Calculated properties

La8Sb4AsTe3 [No. 166]; r2SCAN+rVV10; volume 33.7 Å³ per atom
MnSbSe4 [No. 10]; r2SCAN+rVV10; stiffness coefficient c44 40.6 GPa; stiffness coefficient c55 12.8 GPa; stiffness coefficient c66 8.2 GPa; stiffness coefficient c15 -0.9 GPa; stiffness coefficient c25 -5.7 GPa; stiffness coefficient c35 5.2 GPa
calcium nickel carbide (CaNi4C) [No. 191]; r2SCAN; ΔE_f -0.11 eV atom⁻¹
vanadium telluride (V2Te3) [No. 12]; r2SCAN+rVV10; volume 24.3 Å³ per atom
CePd2Ga [Pnma]; r2SCAN; Ga 4s orbital occupancy per atom 1.2; Ga 4s-band center vs. E_F (occupied states) -6.78 eV; Ga 4p orbital occupancy per atom 2.2; Ga 4p-band center vs. E_F (occupied states) -2.71 eV
AgCrO2F2 [No. 11]; r2SCAN+U; electron DOS effective mass 7.7 m_e; conduction band effective density of states N_c at room temperature 5.4e+20 cm^-3; separation between the lowest conduction band and the next one of the same spin 0.08 eV; m_h 4.6 m_e; m*_DOS,h 8.3 m_e; N_v at room temperature 5.9e+20 cm^-3
C14H13NO4S [No. 4]; r2SCAN+rVV10; electron band mass 3.30 m_e
potassium strontium neptunium bromide (KSr2NpBr8) [No. 10]; r2SCAN+rVV10 shifted to the HSE06 gap; refractive index at 589 nm nearly normal to the ab plane 1.70; refractive index along the b axis at 589 nm 1.72; refractive index at 589 nm in a direction 9° from the a axis 1.73
calcium nickel palladium oxide (CaNiPd3O8) [No. 166]; r2SCAN+U; maximum integrated spin magnetization within an atomic sphere 1.72 Bohr magnetons
wülfingite (Zn(OH)2); r2SCAN; bulk elastic modulus 46 GPa
HfZrCoNi intermetallic [No. 38]; r2SCAN; magnitude of the spin contribution to the cobalt magnetic moment in the presence of SOC 0.80 Bohr magnetons
sodium manganese tin sulfide (Na2Mn2SnS6) [No. 12]; r2SCAN with spin–orbit coupling; anisotropy constant K 0.62 MJ/m³; magnetocrystalline anisotropy energy 0.45 meV per magnetic atom
potassium calcium cadmium arsenide (K2CaCdAs2) [No. 115]; r2SCAN+rVV10 shifted to the HSE06 gap; index of refraction at 589 nm for light polarized perpendicular to the c-axis 3.15; n (E ∥ c, λ = 589 nm) 3.06
Nd3NiGa10 intermetallic [No. 47]; r2SCAN; wavelength of the reflectance dip 460 nm; reflectance at the dip 52 %
LaAsS [No. 139]; r2SCAN (remark: metallic, and in good metals electrons carry most of the heat); Pugh's ductility index (B/G) 1.62; v_l 5.09 km s⁻¹; shear sound velocity 2.96 km s⁻¹; Debye velocity 3.28 km s⁻¹; characteristic Debye temperature Θ 340 K; minimum lattice thermal conductivity κ_min 0.74 W m-1 K-1
Sr3Al2Sn2 intermetallic [No. 71]; r2SCAN; g(E_F) 0.28 per eV per atom
cesium actinium tantalum oxide (CsAcTa2O7) [No. 123]; r2SCAN; mean atoms-in-molecules (AIM) charge on Cs 0.90 e; mean atoms-in-molecules (AIM) charge on Ac 2.31 e; mean atoms-in-molecules (AIM) charge on Ta 2.96 e; mean atoms-in-molecules (AIM) charge on O -1.30 e
Cs2TlIrI6 [Fm-3m]; r2SCAN+rVV10; energy spacing of the two uppermost valence bands 0.00 eV
calcium zinc titanium oxide (CaZn2Ti8O19) [No. 1]; r2SCAN; Zn 3d orbital occupancy per atom 9.9; barycentre of the filled part of the Zn 3d band referenced to the valence band edge E_v -4.09 eV; Ti 3d orbital occupancy per atom 1.9; barycentre of the filled part of the Ti 3d band referenced to the valence band edge E_v -3.18 eV; O 2p orbital occupancy per atom 5.0; barycentre of the filled part of the O 2p band referenced to the valence band edge E_v -2.37 eV
cesium lithium titanium chloride (CsLiTiCl6) [No. 149]; r2SCAN+rVV10 shifted to the HSE06 gap; index of refraction at 589 nm for light polarized perpendicular to the c-axis 1.86; n (E ∥ c, λ = 589 nm) 1.85
Ba2MnIr3O12 [R-3m]; r2SCAN; average Bader volume of Ba 26.7 Å3; average Bader volume of Mn 6.4 Å3; average Bader volume of Ir 11.1 Å3; average Bader volume of O 12.5 Å3
molybdenum telluride (MoTe2) [No. 187]; r2SCAN; r²SCAN bandgap excluding SOC 1.11 eV [experiment: MoTe2 (P63/mmc): band gap = 1.0 eV (indirect, bulk)]
rubidium plutonium selenide (Rb2PuSe3) [No. 12]; r2SCAN+rVV10; spontaneous magnetization 0.24 T
NH4AgBr3 [No. 115]; r2SCAN; Br 4p orbital occupancy per atom 5.5; Br 4p-band center vs. E_F (occupied states) -1.95 eV